Simulation summary

Formula	System	Functional	Remark	Result
AlCl<sub>2</sub> adsorbed on the Rh(111) surface precovered with 9.9 × 10^14 AlCl/cm²	1.01 nm² surface supercell	RPBE//rev-vdW-DF2	the same calculation in rev-vdW-DF2 missed its lab check on clean surfaces; an adsorbed state may be short-lived	E<sub>form</sub> (ref. Al(s), HCl(g), H<sub>2</sub>(g)) -1.96 eV
adsorbed W atom on the Si-terminated tetragonal WSi<sub>2</sub>(112) surface precovered with 12.1 Si atoms/nm²	1.24 nm² surface supercell	r²SCAN+rVV10//rev-vdW-DF2	the same calculation in rev-vdW-DF2 missed its lab check on clean surfaces; the surface itself rearranges; the layer rearranges into a higher form than its reference, and a lower one may exist	formation energy relative to W(s) 0.03 eV; adsorption energy relative to that on the clean surface (positive = destabilized) -1.50 eV
F_i defect in amorphous Ga-Zn oxide, cation ratio Ga:Zn = 5:1	at a site where it rests at charge -1 as a fluoride ion, with F bonded to Ga at 2.09 Å, Ga at 2.10 Å, Ga at 2.23 Å, Ga at 2.30 Å, Fermi level at the conduction band minimum, against ½F2	HSE06 (relaxed in HSE06)	a learned potential made the glass; not checked against measurements; one site in one model	energy of formation for charge state -1 -3.53 eV
near-interface Ga vacancy, Si<sub>3</sub>N<sub>4</sub> on the polar faces of Al<sub>0.25</sub>Ga<sub>0.75</sub>N	5.8 Å into the Al0.25Ga0.75N from interface 1, the metal face, (0001), of Al0.25Ga0.75N against Si3N4, at a site bonded to 4 N, Fermi level at the VBM of Al0.25Ga0.75N, against α-Ga	HSE06	one site in one model; a broken-symmetry spin state; a hybrid's energy for a metal is a doubtful reference; not checked against measurements	formation energy for a defect charge of +1 6.87 eV
CH<sub>3</sub>NC(CH<sub>3</sub>)O on Co(0001)	-	optB88-vdW//rev-vdW-DF2	the same calculation in rev-vdW-DF2 missed its lab check	formation energy w.r.t. CH<sub>4</sub>(g) + NH<sub>3</sub>(g) + H<sub>2</sub>O(g) + H<sub>2</sub>(g) 2.06 eV
SiHCl2 adsorbed on Si-terminated TaSi2(10-12) precovered with 9.2 Cl per nm²	1.53 nm² cell	optB88-vdW//rev-vdW-DF2	the same calculation in rev-vdW-DF2 missed its lab check on clean surfaces; the surface itself rearranges; the layer rearranges into a higher form than its reference, and a lower one may exist; an adsorbed state may be short-lived; the layer has a lower arrangement that the search missed; may include a further rebuilding of the surface; the layer is metastable	reaction energy to form it from the gases HCl, SiH<sub>4</sub> and H<sub>2</sub> -1.04 eV; adsorption energy relative to that on the clean surface (positive = destabilized) 1.44 eV
Mo(CO)₄ on the Mo/Si-terminated (110) surface of tetragonal MoSi₂	-	optB88-vdW//rev-vdW-DF2	the same calculation in rev-vdW-DF2 missed its lab check; a ligand is bound by another atom than usual	formation energy ΔE<sub>f</sub> with respect to solid molybdenum and gaseous CH<sub>4</sub>, H<sub>2</sub>O and H<sub>2</sub> 4.67 eV
Hf(N(CH3)2)(NH2)Cp adsorbed on Hf/N-terminated HfN(100)	-	rev-vdW-DF2	this method missed its lab check	formation energy ΔE<sub>f</sub> with respect to solid hafnium and gaseous CH<sub>4</sub>, NH<sub>3</sub> and H<sub>2</sub> 3.01 eV
H interstitial near the amorphous HfO<sub>2</sub>/amorphous In<sub>2</sub>O<sub>3</sub> interface	0.9 Å from interface 1 in a-In<sub>2</sub>O<sub>3</sub>, bonded to 1 O for q = +1 and to 2 In for q = -1, E<sub>F</sub> at the VBM of a-In<sub>2</sub>O<sub>3</sub>, relative to H<sub>2</sub> molecules	HISS	one site in one model; not checked against measurements	formation energy for a defect charge of +1 -4.16 eV
F interstitial near the amorphous Al<sub>2</sub>O<sub>3</sub>/amorphous InGaZnO<sub>4</sub> interface	0.2 Å into the amorphous Al2O3 from interface 1, bonded to 2 Al at charge +1, bonded to 3 Al at charge -1, Fermi level at the VBM of amorphous InGaZnO4, against F2 molecules	HISS	one site in one model; includes a wider rearrangement of the stack; the defect moves or rebonds away from this site; not checked against measurements	formation energy for a defect charge of +1 -3.10 eV
V_Si near the SiO<sub>2</sub>/4H-SiC(1-100) interface	3.7 Å into the 4H-SiC from interface 1, at a site bonded to 4 C, Fermi level at the VBM of 4H-SiC, against Si	HISS	one site in one model; not checked against measurements	formation energy for a defect charge of -1 9.97 eV; formation energy for a defect charge of -2 12.71 eV; formation energy for a defect charge of -3 15.98 eV; formation energy for a defect charge of -4 19.77 eV
Al(dmap)Cl adsorbed on Al/Cu-terminated η2-CuAl(001) (axes b < c < a)	dmap: 1-dimethylamino-2-propoxide	RPBE//rev-vdW-DF2	the same calculation in rev-vdW-DF2 missed its lab check	E<sub>f</sub> vs. Al(s), CH<sub>4</sub>(g), H<sub>2</sub>O(g), NH<sub>3</sub>(g), HCl(g) and H<sub>2</sub>(g) 2.83 eV
CH<sub>3</sub>C(C)CH<sub>3</sub> adsorbed on RuAl(110) exposing both Al and Ru atoms	-	r²SCAN+rVV10//rev-vdW-DF2	the same calculation in rev-vdW-DF2 missed its lab check; the slab's lower magnetic state isn't used	formation energy referenced to gas-phase CH<sub>4</sub> and H<sub>2</sub> 2.97 eV
SiH<sub>3</sub> on the Si-terminated PtSi(011) surface (axes b < a < c) with a precoverage of 6.3 Cl per nm²	1.58 nm² surface supercell	optB88-vdW//rev-vdW-DF2	the same calculation in rev-vdW-DF2 missed its lab check on clean surfaces; the surface itself rearranges	formation energy referenced to gas-phase SiH<sub>4</sub> and H<sub>2</sub> -0.32 eV; adsorption energy relative to that on the clean surface (positive = destabilized) 0.58 eV
Al(CH<sub>3</sub>)<sub>2</sub> adsorbed on Al-terminated Al<sub>3</sub>Ta(110) precovered with 17.2 F per nm²	1.4 nm² surface supercell	RPBE//rev-vdW-DF2	the same calculation in rev-vdW-DF2 missed its lab check on clean surfaces; the surface itself rearranges; the layer rearranges into a lower form than its reference; may include a further rebuilding of the surface; the layer is metastable	E<sub>form</sub> (ref. Al(s), CH<sub>4</sub>(g), H<sub>2</sub>(g)) 0.70 eV
adsorbed Ti(CH<sub>3</sub>CH(CH<sub>3</sub>)OH)(NH<sub>2</sub>) on the nitrogen/titanium-terminated (100) surface of TiN	-	rev-vdW-DF2	this method missed its lab check; some starts fell apart, so it may be short-lived	formation energy relative to Ti(s), CH<sub>4</sub>(g), H<sub>2</sub>O(g), NH<sub>3</sub>(g) and H<sub>2</sub>(g) 1.43 eV
Al(acac)(CH<sub>3</sub>) on the Ru(10-11) surface	acac: acetylacetonate	r²SCAN+rVV10//rev-vdW-DF2	the same calculation in rev-vdW-DF2 missed its lab check	formation energy ΔE<sub>f</sub> with respect to solid aluminum and gaseous CH<sub>4</sub>, H<sub>2</sub>O and H<sub>2</sub> 1.46 eV
nitrogen vacancy near the interface of (0001)-oriented GaN with HfO<sub>2</sub>	0.9 Å into the GaN from interface 2, the N face, (000-1), of GaN against HfO2, at a site bonded to 3 Ga + 1 Hf, Fermi level at the VBM of GaN, against N2 molecules	HISS	one site in one model; the defect moves or rebonds away from this site; includes a wider rearrangement of the stack; not checked against measurements	formation energy for a defect charge of +3 -6.33 eV; formation energy for a defect charge of +2 -2.85 eV
Si-terminated MnP-type RhSi(011) (axes b < a < c) precovered with 2.5 Cl per nm² with adsorbed atomic Rh	1.58 nm² surface supercell	optB88-vdW//rev-vdW-DF2	the same calculation in rev-vdW-DF2 missed its lab check on clean surfaces	formation energy relative to Rh(s) 0.55 eV; adsorption energy relative to that on the clean surface (positive = destabilized) -0.10 eV
V_O near the m-ZrO<sub>2</sub>(001)/a-SiO<sub>2</sub> interface	4.6 Å into the amorphous SiO2 from interface 2, at a site bonded to 2 Si, Fermi level at the VBM of monoclinic ZrO2, against O2 molecules	HSE06	one site in one model; not checked against measurements	formation energy for a defect charge of +1 4.29 eV; formation energy for a defect charge of 0 5.65 eV
F_i defect in amorphous Ga-Zn oxide, cation ratio Ga:Zn = 1:2	site where it relaxes to a fluoride ion in the -1 charge state, d(F–Ga) = 1.96 Å, d(F–Zn) = 2.05, 2.42 Å, E<sub>F</sub> = E<sub>C</sub>, μ_F = ½E(F<sub>2</sub>)	DD-PBE0	a learned potential made the glass; not checked against measurements; one site in one model	energy of formation for charge state -1 -3.80 eV
Cu_i close to the Si(001)–Si<sub>4</sub>O<sub>5</sub>N<sub>2</sub> boundary	0.0 Å into the Si from interface 2, bonded to 1 H + 1 N + 1 O + 2 Si at charge +1, Fermi level at the VBM of Si, against fcc Cu	HISS	one site in one model; a hybrid's energy for a metal is a doubtful reference; not checked against measurements	formation energy for a defect charge of +1 0.68 eV
atomic H adsorbed on Si-terminated NbSi2(10-12) precovered with 16.9 Nb per nm²	1.53 nm² cell	RPBE//rev-vdW-DF2	the same calculation in rev-vdW-DF2 missed its lab check on clean surfaces; the surface itself rearranges; the layer rearranges into a lower form than its reference; an adsorbed state may be short-lived; the layer is metastable	formation energy E<sub>f</sub> with respect to gaseous H<sub>2</sub> -0.76 eV; adsorption energy relative to that on the clean surface (positive = destabilized) -0.45 eV
substitutional F on the O site in amorphous Ga-Zn-O (Ga:Zn = 1:1)	in place of an O atom that had three Ga neighbors at 1.85, 1.86 and 1.87 Å, Fermi level at the bottom of the conduction band, with 1/2 F<sub>2</sub> and 1/2 O<sub>2</sub> as references	HSE06 (relaxed in HSE06)	a learned potential made the glass; not checked against measurements; one site in one model	energy of formation for charge state +1 0.13 eV